DFT results

formula  symmetry  system  method  remark  result  experiment
disilicon dinitride oxide  Cmc2₁, orthorhombic  -  hybrid DFT (HSE06)  -  calculated bandgap energy 6.52 eV  -
cubic lanthanum aluminate  Pm3̄m, cubic  -1.6% uniaxial strain along [111]  PET-OMat-S (machine-learned potential)  -  strain energy 3.207 meV per atom; uniaxial stress (tension positive) -5.879 GPa  -
ClPbSbSn  R3m, rhombohedral  +2% biaxial strain in the (0001) plane  DFT (r2SCAN)  -  strain energy 4.004 meV per atom; half-trace of the in-plane stress tensor (compression negative) 1.038 GPa  -
NaZnAs  P4/nmm  -  DFT (PBEsol)  -  atomic volume 20.0 A^3/atom  -
cubic BaTiO3  Pm-3m  +2% biaxial strain in the (001) plane, other dimensions held  rigid-ion Morse (force field)  -  strain energy 10.68 meV per atom; half-trace of the in-plane stress tensor (compression negative) 6.321 GPa  -
SeSn₃Te₂  P3̄m1, trigonal  -1.5% biaxial strain in the (0001) plane  DFT (r2SCAN)  -  strain energy 3.416 meV per atom; half-trace of the in-plane stress tensor (compression negative) -1.193 GPa  -
CoFeNiPd  Pmmm, orthorhombic  -3% uniaxial strain along [100], other dimensions held  DFT (PBE)  -  N(E) within ~0.2 eV of E_F 0.621 states/eV per atom; spin polarisation near the Fermi level -54.47 %; maximum spin magnetic moment on a single atom 2.841 Bohr magnetons  -
indium bismuthide  P4/nmm, tetragonal  -  PBE+D3(BJ)  -  cell parameter a 4.911 Å; lattice parameter c 4.888 Å; density ρ 9.122 g/cm³; mean NN distance 3.134 Å  a = 5, c = 4.77 Å (PH4I type (B10))
Sr2TiFeO6  Fm-3m  -  MACE-MPA-0 (machine-learned potential)  -  atomic volume 12.4 A^3/atom  -
NbO₈V₃  Cmmm, orthorhombic  -  DFT (r2SCAN)  doubtful: it includes the strain energy of another functional's geometry  ΔE_f -2.69 eV per atom  -
copper(I) bromide-IV  -  +2.25% biaxial strain in the (001) plane  r2SCAN+D3(BJ)  -  calculated smallest valence-to-conduction band gap at the same k-point 1.313 eV  unstrained CuBr (F-43m): band gap = 2.94 eV (298 K)
HfZrO4  Pmmn  +1% biaxial strain in the (001) plane  DFT (PBEsol)  -  calculated bandgap energy 3.96 eV  -
ordered GaTe₀.₂₅Se₀.₇₅  P2/m, monoclinic  -  r2SCAN+D3(BJ)  -  atomic volume 26.0 A^3/atom  -
HfSSe  P3m1, trigonal  +1.5% biaxial strain in the (0001) plane, other dimensions held  DFT (r2SCAN)  -  calculated smallest valence-to-conduction band gap at the same k-point 1.899 eV  -
TiVO4  Cmmm  -  DFT (PBEsol)  -  N(E) within ~0.2 eV of E_F 0.461 states/eV per atom; spin polarisation near the Fermi level 97.34 %; maximum spin magnetic moment on a single atom 0.734 Bohr magnetons  -
Ta2Zr4CN5  P3m1  -  DFT (PBEsol)  doubtful: it includes the strain energy of another functional's geometry  ΔE_f -1.41 eV per atom  -
AlIr₄Zr  F4̄3m, cubic  -  DFT (LDA)  -  ΔE_f -0.37 eV per atom  -
TaWTi6C8  P2/m  -  MACE-MPA-0 (machine-learned potential)  -  atomic volume 10.3 A^3/atom  -
ordered Ge₀.₃₇₅Si₀.₆₂₅  P3m1, trigonal  -  DFT (PBE)  -  ΔE_f 0.03 eV per atom  -
lead selenide  -  sheet  DFT (LDA)  doubtful  conduction band minimum below the vacuum level 4.21 eV  -
magnesium germanium nitride  R3m, rhombohedral  +1.5% biaxial strain in the (0001) plane  PET-OMat-S (machine-learned potential)  -  atomic volume 12.6 A^3/atom  -
Pb₃Y  Pm3̄m, cubic  -  PET-OMat-S (machine-learned potential)  -  elastic stiffness coefficient c11 44.53 GPa; elastic stiffness coefficient c12 47.94 GPa; elastic stiffness coefficient c44 12.48 GPa  -
Cd₂HgS₃  Imm2, orthorhombic  -2.25% biaxial strain in the (001) plane  MACE-MPA-0+D3(BJ) (machine-learned potential)  -  lowest zone-center optical phonon frequency (negative if imaginary) 26.73 cm⁻¹  -
hexagonal NiSe  P63/mmc  -  DFT (LDA)  -  N(E) within ~0.2 eV of E_F 0.603 states/eV per atom  -